Computed values

ordered Cd0.5Zn0.5S (P-4m2), pressurized to 3 GPa by PET-OMAD-S (machine-learned potential) -> mean atomic volume 21.0 Å3/atom
AlB7N8 (Cm), pressurized to 1 GPa by r2SCAN+D3(BJ) -> mean atomic volume 9.3 Å3/atom